First-principles data

We ran DFT (PBEsol) on Ag (Fm-3m) (+2.4% uniaxial strain along [110]) (remark: doubtful: the differences between the cells may be largely numerical noise or rounding) and found that its mean density of states in a window of roughly ±0.2 eV centred on E$_{F}$ is 0.280 states/eV per atom and its average v$_{F}$ is 13.82 10⁵ m/s.